First-principles data

At the PBEsol level, Cr3PtAu4 (P2/m) shows an E_f of 0.1 eV per atom.
At the r²SCAN level, Hf2ZrTiSi4 (Pm) (-4.5% [100] uniaxial strain) shows a maximum distance from Zr to its first-shell neighbors of 2.857 Å and an average lateral strain of 1.193 %.
At the PBEsol level, K5AgO2Se (P4/mmm) (-1% uniaxial strain along [001]) shows a CBM effective mass of 0.55 m_e.
According to r²SCAN, AlAsO4 (C222_1) (under biaxial strain of -3% in the (001) plane, other dimensions fixed) has a hole eff. mass (directional harmonic avg.) of 2.514 m_e, a strain energy E_s of 4.911 meV/atom and a mean biaxial stress (tension positive) of -1.434 GPa.
According to PBEsol, Al6PSb5 (Pmmm) has a density of states within about 0.4 eV of the Fermi energy of 0.485 states/eV per atom.
According to PBEsol, Mg2Cd2S2TeSe (P4/mmm) has an E_f of -0.8 eV per atom.
At the PBEsol+DMFT level, Co2NiAl (Fm-3m) (-0.8% [111] uniaxial strain) shows a calculated VBM–CBM gap of 0.0 eV.
At the r²SCAN level, C2H2N4O12 (P21/c) (-2.4% biaxial strain in the (010) plane) shows a hole eff. mass (directional harmonic avg.) of 3.224 m_e.